Compound, System, Method, Remark, Thermodynamic threshold (T = 0 K) [eV]
gas-phase dissociative electron attachment e⁻ + Ru(allyl)2(cod) → Ru(allyl)(cod)⁻ + allyl, "cod: 1,5-cyclooctadiene", PBE0-D3(BJ)//ωB97X-D3(BJ), not checked against measurements, 1.13
dissociative electron capture by gaseous SiBrI3 to give SiBrI2 + I⁻, -, CCSD(T)//ωB97X-D3(BJ), not checked against measurements, -0.15
the gas-phase dissociative ionization e⁻ + ZrCl2(NMe2)2 → ZrCl(NMe2)2⁺ + Cl + 2 e⁻, -, r²SCAN-D4//ωB97X-D3(BJ), not checked against measurements, 11.14
the gas-phase ion-pair formation e⁻ + GaH(NH2) → GaH⁺ + NH2⁻ + e⁻, -, r²SCAN-D4//ωB97X-D3(BJ), not checked against measurements, 10.09
gas-phase dissociative electron attachment e⁻ + AlH2(nPr) → AlH(nPr)⁻ + H, -, CCSD(T)//ωB97X-D3(BJ), not checked against measurements, 2.52
dipolar dissociation (DD) channel e⁻ + TiO(OH)2 → [OH]⁻ + [TiO(OH)]⁺ + e⁻ (gas phase), -, PBE0-D3(BJ)//ωB97X-D3(BJ), not checked against measurements, 10.71
dipolar dissociation (DD) channel e⁻ + SiH3(OAc) → [OAc]⁻ + [SiH3]⁺ + e⁻ (gas phase), -, ωB97M-V//ωB97X-D3(BJ), not checked against measurements, 9.70
the gas-phase dissociative ionization e⁻ + SiMe2F → SiMe2⁺ + F + 2 e⁻, -, PBE0-D3(BJ)//ωB97X-D3(BJ), not checked against measurements, 13.11
process Ti(O)H(g) + e⁻ → TiH(g) + O⁺(g) + 2e⁻, -, B2GP-PLYP-D3(BJ)//ωB97X-D3(BJ), not checked against measurements, 20.82
reaction Cu(N2)(g) + e⁻ → Cu⁺(g) + N2(g) + 2e⁻, -, ωB97M-V//ωB97X-D3(BJ), not checked against measurements, 7.69
the gas-phase dissociative ionization e⁻ + SnClI2 → SnClI + I⁺ + 2 e⁻, -, CCSD(T)//ωB97X-D3(BJ), not checked against measurements, 11.09
the gas-phase dissociative electron attachment e⁻ + CHFClI → CFClI⁻ + H, -, ωB97M-V//ωB97X-D3(BJ), not checked against measurements, 1.75
Br-loss channel forming CN⁻ in DEA to gaseous BrCN, parent molecule: cyanogen bromide, r²SCAN-D4//ωB97X-D3(BJ), not checked against measurements, 0.05
gas-phase dissociative ionization e⁻ + MeSO3H → CH3SO2 + OH⁺ + 2 e⁻, parent molecule: methanesulfonic acid, CCSD(T)//ωB97X-D3(BJ), not checked against measurements, 16.72
gas-phase dissociative electron attachment e⁻ + CH2=CHCN → C2H3⁻ + CN, parent molecule: acrylonitrile, B2GP-PLYP-D3(BJ)//ωB97X-D3(BJ), not checked against measurements, 5.23
dissociative electron capture by gaseous AsH2 to give AsH + H⁻, -, ωB97M-V//ωB97X-D3(BJ), not checked against measurements, 2.17
electron-induced heterolytic cleavage CoF(CO)2 → Co(CO)2⁺ + F⁻ in the gas phase, -, PBE0-D3(BJ)//ωB97X-D3(BJ), not checked against measurements, 8.23
the gas-phase dissociative electron attachment e⁻ + Co(OH) → Co⁻ + OH, -, CCSD(T)//ωB97X-D3(BJ), not checked against measurements, 2.71
"process e⁻ + SiH2(NCO) → SiH2 + NCO⁻ (dissociative attachment, gas phase)", -, CCSD(T)//ωB97X-D3(BJ), not checked against measurements, 0.38
dissociative electron capture by gaseous CrO2F2 to give CrOF2 + O⁻, -, PBE0-D3(BJ)//ωB97X-D3(BJ), not checked against measurements; the double hybrid and the other functionals disagree, 2.22
dissociative electron capture by gaseous SbBr2(NH2) to give SbBr(NH2) + Br⁻, -, PBE0-D3(BJ)//ωB97X-D3(BJ), not checked against measurements, -0.36
gas-phase dissociative ionization e⁻ + Si(iBu)F2 → SiF2 + iBu⁺ (rearranged) + 2 e⁻, -, ωB97M-V//ωB97X-D3(BJ), "not checked against measurements; unsure, as CCSD(T) disagrees", 7.85
the gas-phase dissociative ionization e⁻ + AuCl(CO) → AuCl + CO⁺ + 2 e⁻, -, PBE0-D3(BJ)//ωB97X-D3(BJ), not checked against measurements, 16.44
"e + Cu(OAc)2 → OAc + Cu(OAc)+ + 2e (dissociative ionization, gas phase)", -, PBE0-D3(BJ)//ωB97X-D3(BJ), not checked against measurements, 11.89
the gas-phase dissociative electron attachment e⁻ + Ru(allyl)2(CO)2 → Ru(allyl)(CO)2 + allyl⁻, -, ωB97M-V//ωB97X-D3(BJ), not checked against measurements, 1.91
"dissociative attachment (e + WH → W⁻ + H, gas phase)", -, ωB97M-V//ωB97X-D3(BJ), not checked against measurements, 1.81
process HOI(g) + e⁻ → OH(g) + I⁺(g) + 2e⁻, -, r²SCAN-D4//ωB97X-D3(BJ), not checked against measurements, 12.32
gas-phase dissociative ionization e⁻ + InH2(OiPr) → InH(OiPr) + H⁺ + 2 e⁻, -, r²SCAN-D4//ωB97X-D3(BJ), not checked against measurements, 16.39
gas-phase dissociative electron attachment e⁻ + HfCl3(acac) → HfCl3 + acac⁻, acac: acetylacetonato, ωB97M-V//ωB97X-D3(BJ), not checked against measurements, 2.87
"process e⁻ + SiH2(OH) → SiH2 + OH⁻ (dissociative attachment, gas phase)", -, PBE0-D3(BJ)//ωB97X-D3(BJ), not checked against measurements, 2.74
gas-phase dissociative electron attachment e⁻ + c-C4F6 → C4F5⁻ (SMILES F[C]1C(F)=C(F)C1(F)F) + F, parent molecule: hexafluorocyclobutene, PBE0-D3(BJ)//ωB97X-D3(BJ), not checked against measurements, 2.82
gas-phase dissociative electron attachment e⁻ + InMe(AsH3) → In(AsH3) + CH3⁻, -, r²SCAN-D4//ωB97X-D3(BJ), not checked against measurements, 2.17